Calculated properties

| Crystal | Case | Theory | Remark | Result |
|---|---|---|---|---|
| clean NiAl(110) slab | surface Ni atom (bonded to 6 Al and 3 Ni, and to C of the adsorbate; 0.1 Å below the adsorbate-free surface's top heavy atom) beside intact adsorbed HCHO, adsorption density 1.08 nm⁻² | r²SCAN ΔSCF on r²SCAN+rVV10 geometries | its lab check passed, but had no case like this | BE(Ni 2p3/2) relative to the Fermi edge with single-line experimental calibration 853.04 eV; Ni 2p3/2 binding energy shift relative to the substrate peak 0.17 eV; initial-state contribution to the Ni 2p3/2 core-level shift relative to the substrate peak 0.10 eV; Ni 2p3/2 final-state shift vs. the substrate line 0.07 eV |
| bare NiSi(010), in the setting Pnma, whose b is the shortest axis | surface Ni atom (bonded to 4 Si, and to C and Ni of the adsorbate; 0.3 Å above the adsorbate-free surface's top heavy atom) beside reacted Ni(CO)4 (split into C3NiO3 (on Ni and Si) and CO (on Ni)), coverage 0.89 per nm² | RPBE ΔSCF on r²SCAN+rVV10 geometries | its lab check passed, but had no case like this; the thin slab distorts; the surface is metastable, as it has a lower form; its calibration, in a metal, may not carry over; other products may be lower | BE(Ni 2p3/2) relative to the Fermi edge with single-line experimental calibration 853.49 eV |